transition-state theory on optB88-vdW//r²SCAN+rVV10 (no better than guessing on published processes) predicts that the initial uptake of MoCl5 after the inhibitor pivalic acid (100 Pa; a full layer wherever it stays) on bare Mo(110) versus amorphous SiO2 with 4.1 OH per nm² (precursor at 10 Pa) (remark: r2SCAN+rVV10 missed its lab check on sticking probabilities; first steps on ideal surfaces, not a film's selectivity; one patch of a glass that a learned potential made; the limits are for a further step that takes 1 s or no time; the slab has a lower form; this approach missed its lab check on selectivity) has a lower limit of log10 of the uptake-rate ratio Mo(110)/SiO2 at 250 °C of 1.8 and an upper limit of log10(R_Mo(110)/R_SiO2) for uptake at 250 °C of 12.3.